At the DFT-r2SCAN level, interstitial N next to interstitial O in diamond cubic Si [Fd-3m] (net spin 0 μB at charge +1 and 1 μB at charge 0) (remark: one charge is never the lowest (negative U); one vibration describes it poorly; such values missed their lab check) shows a Huang–Rhys factor in charge state +1, starting from the geometry of charge state 0 of 15, an effective phonon frequency ħΩ for charge state +1 in the +1/0 configuration coordinate diagram of 47 meV and an effective phonon frequency ħΩ for charge state 0 in the +1/0 configuration coordinate diagram of 23 meV.

At the DD-r2SCAN level, Al on Si's site next to interstitial H in α-quartz SiO2 [P3221] (net spin 0 μB at charge 0 and 1 μB at charge -1) (remark: one charge is never the lowest (negative U); one vibration describes it poorly; from an extrapolated curve; such values missed their lab check) shows a Huang–Rhys factor in charge state -1, starting from the geometry of charge state 0 of 100.

According to DFT-r2SCAN, F in an interstitial position paired with P on the N site (F$_\text{i}$–P$_\text{N}$) in wurtzite gallium nitride (net spin 0 μB at charge +1 and 1 μB at charge 0) (remark: one charge is never the lowest (negative U); one vibration describes it poorly; from an extrapolated curve; such values missed their lab check) has a Huang–Rhys factor in charge state 0, starting from the geometry of charge state +1 of 66.

At the DD-r2SCAN level, a vacancy of Ca in CaF2 [Fm-3m] (net spin 1 μB at charge +1 and 0 μB at charge 0) (remark: one vibration describes it poorly; such values missed their lab check) shows a Huang–Rhys factor in charge state +1, starting from the geometry of charge state 0 of 71, an effective phonon frequency ħΩ for charge state +1 in the +1/0 configuration coordinate diagram of 33 meV, a Huang–Rhys factor in charge state 0, starting from the geometry of charge state +1 of 120, an effective phonon frequency ħΩ for charge state 0 in the +1/0 configuration coordinate diagram of 32 meV and an emission FWHM at 0 K for electron capture in charge state +1 of 0.90 eV.

According to DD-r2SCAN, a missing In atom paired with Ga on the In site (V$_\text{In}$–Ga$_\text{In}$) in bixbyite indium oxide (on the In site with 6 O neighbours at a mean 2.19 Å and the In site with 6 O neighbours at a mean 2.19 Å, net spin 0 μB at charge -1 and 1 μB at charge -2, in a metastable form at charge -1) (remark: a lower electronic state was found; one charge is never the lowest (negative U); one vibration describes it poorly; from an extrapolated curve; such values missed their lab check) has a Huang–Rhys factor in charge state -2, starting from the geometry of charge state -1 of 140.

According to DFT-r2SCAN, B on the Be site (B$_\text{Be}$) in wurtzite beryllium oxide (net spin 0 μB at charge -3 and 1 μB at charge -4, in a metastable form at charge -4) (remark: the same atoms are lower as another defect; an unsure charge correction; one vibration describes it poorly; such values missed their lab check) has a Huang–Rhys factor in charge state -3, starting from the geometry of charge state -4 of 30, an effective phonon frequency ħΩ for charge state -3 in the -3/-4 configuration coordinate diagram of 67 meV, a Huang–Rhys factor in charge state -4, starting from the geometry of charge state -3 of 29, an effective phonon frequency ħΩ for charge state -4 in the -3/-4 configuration coordinate diagram of 54 meV and a full width at half maximum of the emission band at 0 K for hole capture at charge -4 of 0.74 eV.